{"compound": "bare α-Al2O3(0001)", "system": "surface Al atom (bonded to 3 O, and to C of the adsorbate; 0.3 Å above the adsorbate-free surface's top heavy atom) beside intact adsorbed CF2, coverage 0.73 per nm²", "method": "PBEsol ΔSCF on r2SCAN+rVV10 geometries", "remark": "its lab check passed, but had no case like this; its calibration, in a metal, may not carry over; at best metastable, as a reacted form is lower", "core-level Al 2p3/2 binding energy (from the vacuum level of the adsorbate-free surface, calibrated to one measured line) [eV]": 78.54}